orthorhombic Ce₂PaS₆ (Immm) was studied in r2SCAN, where its intraband plasma frequency equals 0.72 eV, its Fermi-surface rms average of v_F equals 0.85 ×10⁵ m/s, its bulk resistivity × electron mean free path equals 84.3 ×10⁻¹⁶ Ω m², its plasma frequency along the direction where it is lowest equals 0.03 eV, its maximum Drude plasma frequency equals 1.06 eV and its ρλ product along the best axis equals 39.3 ×10⁻¹⁶ Ω m².
Within r2SCAN, hexagonal TaVGaC (P6₃mc) is found to have an intraband plasma frequency of 4.06 eV, a Fermi-surface rms average of v_F of 4.30 ×10⁵ m/s, a bulk resistivity × electron mean free path of 14.0 ×10⁻¹⁶ Ω m², a plasma frequency along the direction where it is lowest of 2.60 eV, a maximum Drude plasma frequency of 4.62 eV and a ρλ product along the best axis of 10.9 ×10⁻¹⁶ Ω m².
monoclinic TiMoS₃ (P2₁/m) was studied in r2SCAN, where its intraband plasma frequency equals 2.46 eV, its Fermi-surface rms average of v_F equals 3.32 ×10⁵ m/s, its bulk resistivity × electron mean free path equals 28.5 ×10⁻¹⁶ Ω m², its plasma frequency along the direction where it is lowest equals 2.00 eV, its maximum Drude plasma frequency equals 2.70 eV and its ρλ product along the best axis equals 24.3 ×10⁻¹⁶ Ω m².
Within r2SCAN, tetragonal BaRu₄Si₄ (P4₂/n) is found to have an intraband plasma frequency of 2.82 eV, a Fermi-surface rms average of v_F of 3.33 ×10⁵ m/s, a bulk resistivity × electron mean free path of 21.2 ×10⁻¹⁶ Ω m², a plasma frequency along the direction where it is lowest of 1.18 eV, a maximum Drude plasma frequency of 4.59 eV and a ρλ product along the best axis of 7.99 ×10⁻¹⁶ Ω m².
Within r2SCAN, Y2AuGa7 (P4mm) is found to have an intraband plasma frequency of 3.12 eV, a Fermi-surface rms average of v_F of 6.01 ×10⁵ m/s, a bulk resistivity × electron mean free path of 33.5 ×10⁻¹⁶ Ω m², a plasma frequency along the direction where it is lowest of 1.70 eV, a maximum Drude plasma frequency of 3.63 eV and a ρλ product along the best axis of 25.7 ×10⁻¹⁶ Ω m².
Within r2SCAN, tetragonal ScCrRh₄Ga₂ (P4/mmm) is found to have an intraband plasma frequency of 1.54 eV, a Fermi-surface rms average of v_F of 1.69 ×10⁵ m/s, a bulk resistivity × electron mean free path of 41.1 ×10⁻¹⁶ Ω m², a plasma frequency along the direction where it is lowest of 1.44 eV, a maximum Drude plasma frequency of 1.58 eV and a ρλ product along the best axis of 40.7 ×10⁻¹⁶ Ω m².
Within r2SCAN, Ba2Pd6GaSi (C2/m) is found to have an intraband plasma frequency of 2.99 eV, a Fermi-surface rms average of v_F of 4.39 ×10⁵ m/s, a bulk resistivity × electron mean free path of 27.4 ×10⁻¹⁶ Ω m², a plasma frequency along the direction where it is lowest of 2.67 eV, a maximum Drude plasma frequency of 3.28 eV and a ρλ product along the best axis of 22.8 ×10⁻¹⁶ Ω m².
YbRh2Ge2 (I4/mmm) was studied in r2SCAN, where its intraband plasma frequency equals 3.77 eV, its Fermi-surface rms average of v_F equals 4.47 ×10⁵ m/s, its bulk resistivity × electron mean free path equals 15.9 ×10⁻¹⁶ Ω m², its plasma frequency along the direction where it is lowest equals 3.38 eV, its maximum Drude plasma frequency equals 4.46 eV and its ρλ product along the best axis equals 11.6 ×10⁻¹⁶ Ω m².
Within r2SCAN, tetragonal La₄MgAg (P4/mmm) is found to have an intraband plasma frequency of 3.41 eV, a Fermi-surface rms average of v_F of 3.93 ×10⁵ m/s, a bulk resistivity × electron mean free path of 17.8 ×10⁻¹⁶ Ω m², a plasma frequency along the direction where it is lowest of 2.86 eV, a maximum Drude plasma frequency of 3.66 eV and a ρλ product along the best axis of 15.1 ×10⁻¹⁶ Ω m².
orthorhombic MnPtSi (Pnma) was studied in r2SCAN, where its intraband plasma frequency equals 3.66 eV, its Fermi-surface rms average of v_F equals 4.36 ×10⁵ m/s, its bulk resistivity × electron mean free path equals 18.3 ×10⁻¹⁶ Ω m², its plasma frequency along the direction where it is lowest equals 3.16 eV, its maximum Drude plasma frequency equals 4.09 eV and its ρλ product along the best axis equals 13.7 ×10⁻¹⁶ Ω m².
Within r²SCAN+rVV10, orthorhombic La₃PSe₂ (Immm) is found to have an intraband plasma frequency of 4.41 eV, a Fermi-surface rms average of v_F of 6.90 ×10⁵ m/s, a bulk resistivity × electron mean free path of 17.9 ×10⁻¹⁶ Ω m², a plasma frequency along the direction where it is lowest of 3.96 eV, a maximum Drude plasma frequency of 4.83 eV and a ρλ product along the best axis of 15.3 ×10⁻¹⁶ Ω m².
Within r2SCAN, Zr8C4O (P-4m2) is found to have an intraband plasma frequency of 3.08 eV, a Fermi-surface rms average of v_F of 3.76 ×10⁵ m/s, a bulk resistivity × electron mean free path of 20.6 ×10⁻¹⁶ Ω m², a plasma frequency along the direction where it is lowest of 2.90 eV, a maximum Drude plasma frequency of 3.42 eV and a ρλ product along the best axis of 17.3 ×10⁻¹⁶ Ω m².
Within r2SCAN, monoclinic CaPt₃Ga₆ (P2₁/m) is found to have an intraband plasma frequency of 4.24 eV, a Fermi-surface rms average of v_F of 5.59 ×10⁵ m/s, a bulk resistivity × electron mean free path of 17.0 ×10⁻¹⁶ Ω m², a plasma frequency along the direction where it is lowest of 2.48 eV, a maximum Drude plasma frequency of 5.95 eV and a ρλ product along the best axis of 8.96 ×10⁻¹⁶ Ω m².
hexagonal BaCo₂In₉ (P6/mmm) was studied in r2SCAN, where its intraband plasma frequency equals 2.85 eV, its Fermi-surface rms average of v_F equals 6.43 ×10⁵ m/s, its bulk resistivity × electron mean free path equals 40.3 ×10⁻¹⁶ Ω m², its plasma frequency along the direction where it is lowest equals 2.64 eV, its maximum Drude plasma frequency equals 3.22 eV and its ρλ product along the best axis equals 31.5 ×10⁻¹⁶ Ω m².
Within r2SCAN, orthorhombic Zr₃IrPd (Cmcm) is found to have an intraband plasma frequency of 2.96 eV, a Fermi-surface rms average of v_F of 2.58 ×10⁵ m/s, a bulk resistivity × electron mean free path of 16.6 ×10⁻¹⁶ Ω m², a plasma frequency along the direction where it is lowest of 2.79 eV, a maximum Drude plasma frequency of 3.12 eV and a ρλ product along the best axis of 14.9 ×10⁻¹⁶ Ω m².
monoclinic Ni₅Cu₂Zn₂ (C2/m) was studied in r2SCAN, where its intraband plasma frequency equals 4.39 eV, its Fermi-surface rms average of v_F equals 3.23 ×10⁵ m/s, its bulk resistivity × electron mean free path equals 9.99 ×10⁻¹⁶ Ω m², its plasma frequency along the direction where it is lowest equals 3.89 eV, its maximum Drude plasma frequency equals 4.85 eV and its ρλ product along the best axis equals 8.18 ×10⁻¹⁶ Ω m².
Na2GaAs2 (C2/m) was studied in r2SCAN, where its intraband plasma frequency equals 1.18 eV, its Fermi-surface rms average of v_F equals 2.82 ×10⁵ m/s, its bulk resistivity × electron mean free path equals 115 ×10⁻¹⁶ Ω m², its plasma frequency along the direction where it is lowest equals 0.52 eV, its maximum Drude plasma frequency equals 1.88 eV and its ρλ product along the best axis equals 48.7 ×10⁻¹⁶ Ω m².
Nb2CuP (P21/m) was studied in r2SCAN, where its intraband plasma frequency equals 2.47 eV, its Fermi-surface rms average of v_F equals 3.32 ×10⁵ m/s, its bulk resistivity × electron mean free path equals 29.6 ×10⁻¹⁶ Ω m², its plasma frequency along the direction where it is lowest equals 2.13 eV, its maximum Drude plasma frequency equals 2.71 eV and its ρλ product along the best axis equals 27.0 ×10⁻¹⁶ Ω m².
Within r2SCAN, triclinic Ti₆IrN (P1̄) is found to have an intraband plasma frequency of 2.11 eV, a Fermi-surface rms average of v_F of 2.05 ×10⁵ m/s, a bulk resistivity × electron mean free path of 24.3 ×10⁻¹⁶ Ω m², a plasma frequency along the direction where it is lowest of 1.61 eV, a maximum Drude plasma frequency of 2.46 eV and a ρλ product along the best axis of 19.0 ×10⁻¹⁶ Ω m².
Within r2SCAN, orthorhombic Sr₂Pd₂Au (Immm) is found to have an intraband plasma frequency of 4.12 eV, a Fermi-surface rms average of v_F of 7.24 ×10⁵ m/s, a bulk resistivity × electron mean free path of 21.4 ×10⁻¹⁶ Ω m², a plasma frequency along the direction where it is lowest of 3.50 eV, a maximum Drude plasma frequency of 4.66 eV and a ρλ product along the best axis of 16.5 ×10⁻¹⁶ Ω m².
Within r2SCAN, orthorhombic YZr₂Sn (Cmcm) is found to have an intraband plasma frequency of 1.86 eV, a Fermi-surface rms average of v_F of 2.83 ×10⁵ m/s, a bulk resistivity × electron mean free path of 44.4 ×10⁻¹⁶ Ω m², a plasma frequency along the direction where it is lowest of 0.87 eV, a maximum Drude plasma frequency of 2.52 eV and a ρλ product along the best axis of 25.8 ×10⁻¹⁶ Ω m².
Within r2SCAN, orthorhombic PrNiGe₂ (Cmcm) is found to have an intraband plasma frequency of 4.38 eV, a Fermi-surface rms average of v_F of 5.69 ×10⁵ m/s, a bulk resistivity × electron mean free path of 15.7 ×10⁻¹⁶ Ω m², a plasma frequency along the direction where it is lowest of 3.47 eV, a maximum Drude plasma frequency of 4.82 eV and a ρλ product along the best axis of 13.3 ×10⁻¹⁶ Ω m².
tetragonal Ba₂Y₂Bi₂S (I4/mmm) was studied in r²SCAN+rVV10, where its intraband plasma frequency equals 2.36 eV, its Fermi-surface rms average of v_F equals 3.03 ×10⁵ m/s, its bulk resistivity × electron mean free path equals 29.4 ×10⁻¹⁶ Ω m², its plasma frequency along the direction where it is lowest equals 1.74 eV, its maximum Drude plasma frequency equals 2.62 eV and its ρλ product along the best axis equals 24.9 ×10⁻¹⁶ Ω m².
Within r2SCAN, monoclinic Sr₃Au₄Al₇ (C2/m) is found to have an intraband plasma frequency of 3.64 eV, a Fermi-surface rms average of v_F of 5.20 ×10⁵ m/s, a bulk resistivity × electron mean free path of 21.6 ×10⁻¹⁶ Ω m², a plasma frequency along the direction where it is lowest of 2.29 eV, a maximum Drude plasma frequency of 4.87 eV and a ρλ product along the best axis of 12.7 ×10⁻¹⁶ Ω m².